{"formula": "wurtzite GaSb", "xc": "DFT (PBE)", "elastic constant C44 [GPa]": 23.45, "Poisson's ratio (Hill average)": 0.237, "Vickers hardness (empirical estimate) [GPa]": 4.286, "longitudinal speed of sound in a polycrystal [km/s]": 3.944, "transverse speed of sound in a polycrystal [km/s]": 2.315, "elastic Debye temperature [K]": 245.8, "observed": "GaSb (F-43m): Knoop hardness = 448 kgf/mm², or 4.39 GPa (single crystal), longitudinal speed of sound = 4.26 km/s (298 K), transverse speed of sound = 2.52 km/s, Debye temperature = 265 K (bulk value); GaSb (sphalerite, F-43m): Poisson's ratio = 0.3"}
{"formula": "Cd₄HgS₅", "sg": "P3m1, #156", "case": "uniaxial strain ε = -1.6% along [0001]", "xc": "DFT (PBEsol)", "lattice constant a [Å]": 4.160, "lattice constant c [Å]": 33.12, "density [g/cm³]": 5.422, "mean distance to the nearest neighbour [Å]": 2.525, "shortest distance from Hg to its first shell of neighbours [Å]": 2.537, "longest distance from Hg to its first shell of neighbours [Å]": 2.546, "observed": "unstrained Cd4HgS5 (phase not stated): density = 5.492 g/cm³ (orthorhombic, calculated from X-ray cell)"}
{"formula": "defect chalcopyrite CdGa₂Te₄", "xc": "r2SCAN+rVV10", "theoretical band gap [eV]": 1.42}
{"formula": "HfSSe", "sg": "P2/m, #10", "case": "biaxial ε∥ = +3%, (100) plane", "xc": "GW (G0W0@LDA)", "theoretical band gap [eV]": 1.20}